First-principles data

formula, symmetry, system, functional, WF [eV]
Nb2RhAu2, Immm, "(001) surface, 14.3 Å film", r2SCAN, 4.95
thorium(IV) carbide, -, "film, in (001) orientation,, ~8 Å thick, outermost Th replaced by Y", PBEsol+SOC, 2.64